Formula; Symmetry; System; Theory; Remark; Result
molybdenite (MoS2); P63/mmc; ruthenium incorporated on the molybdenum sublattice; G0W0 from r²SCAN + r²SCAN+rVV10 relaxation energies; "less sure for a partly filled d or f shell; a charge may not be stable; a doubtful quasiparticle; not converged with the cell's size; not checked against measurements"; ε(+/2+) − Ev -0.15 eV
bixbyite Sc2O3; -; interstitial phosphorus atom; HSE; "a lower state may be missing; an unsure finite-size correction; the host's gap may be too narrow; this method missed its lab check"; "ε(3+/5+) − Ev 2.52 eV; Ec − ε(3+/5+) 3.19 eV"
tetragonal PbTiO3; P4mm; Cu on Ti's site; DD-RSH-CAM; "less sure for a partly filled d or f shell; this method missed its lab check"; "ε(2-/-) − Ev 0.72 eV; Ec − ε(2-/-) 3.16 eV; ε(3-/2-) − Ev 3.35 eV; Ec − ε(3-/2-) 0.53 eV"
monoclinic ZrO2; P21/c; Ce on Zr's site; r²SCAN with HSE06 band edges; "less sure for a partly filled d or f shell; the host's gap may be too narrow; not checked against measurements"; "ε(-/0) − Ev 3.77 eV; Ec − ε(-/0) 1.44 eV"
wurtzite GaN; P63mc; F on N's site next to P on N's site, in its lowest form at each charge; DD-r²SCAN; "its two charges lie on unlike sites or axes; not checked against measurements"; "ε(0/2+) − Ev 2.51 eV; dε(+2/0)/dP, referenced to the VBM -3 meV/GPa; rate of change with pressure of EC − ET for the (+2/0) level 41 meV/GPa"
an adatom of Sn on free-standing monolayer SnS (puckered); -; -; HSE; such values missed their lab check; "ε(+/2+) − Ev 0.89 eV; Ec − ε(+/2+) 1.34 eV; position of the +2/+1 defect transition level relative to E_vac -4.32 eV; ε(0/+) − Ev 1.08 eV; Ec − ε(0/+) 1.15 eV; position of the +1/0 defect transition level relative to E_vac -4.13 eV"
α-Al2O3; -; interstitial argon atom; HSE; "the carriers may be the host's own; a lower state may be missing; the guest may have taken a host atom's site; the host's gap may be too narrow; this method missed its lab check"; "ε(2+/3+) − Ev 1.45 eV; Ec − ε(2+/3+) 6.66 eV; ε(0/2+) − Ev 2.56 eV; Ec − ε(0/2+) 5.55 eV"
diamond cubic Si; Fd-3m; interstitial Ge, in its lowest form at each charge; DD-r²SCAN; -; "ε(0/2+) − Ev 0.59 eV; dε(+2/0)/dP, referenced to the VBM -2 meV/GPa; rate of change with pressure of EC − ET for the (+2/0) level -15 meV/GPa"
N on O's site in amorphous In-Ga oxide (In:Ga = 1:1); -; at an O site originally bonded to Ga at 1.90 Å, Ga at 1.92 Å, In at 2.24 Å; r²SCAN; "a learned potential made the glass; not checked against measurements, and a related check on crystals missed; one site in one model; may include the glass's own relaxation; includes a lasting rearrangement of the glass"; ε(-/+) − Ev 0.94 eV
alpha-quartz SiO2; P3221; interstitial Ir, net spin 0 μB at charge -1 and 1 μB at charge -2, in a metastable form at charge -1; r²SCAN; this method missed its lab check; "ε(2-/-) − Ev 5.22 eV; Ec − ε(2-/-) 1.39 eV"
Be on In's site in free-standing monolayer InSe; -; -; r²SCAN+rVV10; such values missed their lab check; "ε(0/+) − Ev 0.70 eV; Ec − ε(0/+) 1.37 eV; position of the +1/0 defect transition level relative to E_vac -5.57 eV; ε(-/0) − Ev 1.03 eV; Ec − ε(-/0) 1.04 eV; position of the 0/-1 defect transition level relative to E_vac -5.24 eV"
rhombohedral YOF; R-3m; sulfur incorporated on the oxygen sublattice; HSE; the host's gap may be too narrow; "ε(0/2+) − Ev 2.01 eV; Ec − ε(0/2+) 4.62 eV"